Within DFT-r2SCAN, Ce2SnH2 (I4/mmm) is found to have a permittivity at 633 nm (ε1) of 5.6 and a permittivity at 633 nm (ε2) of 16.
Within DFT-r2SCAN, La$_{7}$Sn$_{3}$C$_{2}$ (No. 65) is found to have a permittivity at 633 nm (ε1) of 5.1 and a permittivity at 633 nm (ε2) of 19.
Within DFT-r2SCAN, Zr$_{2}$Be$_{2}$Tl (No. 65) is found to have a permittivity at 633 nm (ε1) of 4.6 and a permittivity at 633 nm (ε2) of 19.
Within DFT-r2SCAN, Zr$_{3}$CoAl$_{3}$Ge$_{2}$ (No. 189) is found to have a permittivity at 633 nm (ε1) of 5.6 and a permittivity at 633 nm (ε2) of 24.
Ni$_{2}$B (No. 225) was studied in DFT-r2SCAN, where its permittivity at 633 nm (ε1) equals -11 and its permittivity at 633 nm (ε2) equals 21.
Within DFT-r2SCAN, Mg2Rh3In2 (R-3m) is found to have a permittivity at 633 nm (ε1) of -8.6 and a permittivity at 633 nm (ε2) of 15.
Hf$_{2}$ZnSi$_{2}$ (No. 12) was studied in DFT-r2SCAN, where its permittivity at 633 nm (ε1) equals 5.6 and its permittivity at 633 nm (ε2) equals 21.
Within r2SCAN+rVV10, PtAuTe4 (C2/m) is found to have a permittivity at 633 nm (ε1) of -22 and a permittivity at 633 nm (ε2) of 24.